Calculated properties

According to r2SCAN with HSE06 band edges, a Li interstitial defect (Liᵢ) in thortveitite-type Zn₂P₂O₇ (remark: further charges may be stable) has a N_unpaired (q = +1) of 0.00 and a N_unpaired (q = 0) of 1.
At the DFT (r2SCAN) level, the (101) surface of Y5Ni2Bi (I4/mcm) (ending in half a plane of Y over Y and Ni) shows an outward displacement of the outermost Y atoms relative to the slab centre of -0.17 Å.